Simulation summary

Q: What does ωB97M-V//ωB97X-D3(BJ) give for the gas-phase bond fission of NbFCl yielding NbCl + F (remark: not checked against measurements)?
A: The bond dissociation energy at 0 K is 6.44 eV.

Task: estimate the PBEsol on r2SCAN+rVV10 geometries result for a freestanding (111)-oriented monoclinic HfO2 (P21/c) thin film with a thickness of 5 cation layers (with 4 × (O replaced by NH) on each face per 49 Å² cell) (remark: not checked against measurements).
Answer: surface energy (mean of both faces, relative to the crystal and free NH3 and H2O at 0 K) 2.69 J/m2, energy relative to the bulk monoclinic (P21/c) phase and free NH3 and H2O at 0 K 816.3 meV per cation and energy change from the bare film (per O replaced by NH, taking up NH3 and giving off H2O, negative if favorable) 0.978 eV

Task: estimate the harmonic transition-state theory on optB88-vdW//rev-vdW-DF2 result for the reaction CH2C(CH)N* + O* → CHC(CH)N* + OH* on the Mo(111) surface (remark: the same calculation in rev-vdW-DF2 missed its lab check on barriers).
Answer: log10 of the forward rate constant in s⁻¹ (200 °C, per site at unit coverages) -2.6, log10 of the forward rate constant in s⁻¹ (300 °C, per site at unit coverages) 0.2, log10 of the forward rate constant in s⁻¹ (400 °C, per site at unit coverages) 2.1 and log10 of the backward rate constant in s⁻¹ (300 °C, per site at unit coverages) 3.6

Q: What does optB86b-vdW give for a bilayer of MoSSe (S-Mo-Se from the bottom) on WSe2 in AbA AbA stacking (sites lettered from the bottom, anions in capitals, strained to a common lattice) (remark: not checked against measurements; sensitive to the choice of valence shells)?
A: The energy relative to AbA BcB stacking is 78.48 meV per unit cell and the interlayer spacing between the facing atomic planes is 3.702 Å.

Q: What does harmonic transition-state theory on r2SCAN+rVV10//rev-vdW-DF2 give for decomposition of surface-bound cyclo[CH(SiH)CHCHCHCH] to surface cyclopentadienyl and surface SiH on CoSi(100) terminated by both Co and Si (remark: the same calculation in rev-vdW-DF2 missed its lab check on barriers; the slab's lower magnetic state isn't used)?
A: The log10 of the forward rate constant in s⁻¹ (200 °C) is 4.9, the log10 of the forward rate constant in s⁻¹ (300 °C) is 6.5, the log10 of the forward rate constant in s⁻¹ (400 °C) is 7.7 and the log10 of the backward rate constant in s⁻¹ (300 °C, per site at unit coverages) is 8.8.

Task: estimate the DFT-PBEsol result for 6-atom Ti cluster on α-SiO2(101) (cristobalite) with a surface F density of 4.9 nm⁻² (unreacted with the surface) (remark: the same calculation in r2SCAN+rVV10 missed its lab check; may include a change of the surface itself; an atom lies within the surface; rests on an intact structure that is metastable against reacting with the surface; the program warned about an electronic state; the flat form isn't level).
Answer: energy of the heaped or upright form less the flat-lying form -2.64 eV

Task: estimate the r2SCAN+rVV10 with PBEsol's Born charges and ε∞ result for perovskite SrTiO3:Ba (3 Ba_Sr per 4 f.u.) (lowest arrangement found, (001) film at +3% biaxial strain, space group Pmm2, pseudocubic axes a ≤ b, single domain at 0 K and fixed strain) (remark: this method missed its lab check; for one orientation of the dopants; the cell is polar, so this may be a frozen ferroelectric's response; omits the quantum motion that keeps real SrTiO3 non-polar).
Answer: mean static permittivity 42.6, static permittivity normal to the film 69.9, static permittivity along a 28.9, static permittivity along b 28.9 and static permittivity along c 69.9

Task: estimate the harmonic transition-state theory on RPBE//rev-vdW-DF2 result for the reaction MoHCp2* → MoH(Cp)* + (Cp)* on Si-terminated hexagonal MoSi2(10-11) (remark: a stray imaginary mode, so a lower structure may lie near; the surface itself rearranges; no saddle was found on the path).
Answer: log10 of the backward rate constant in s⁻¹ (300 °C, per site at unit coverages) -0.2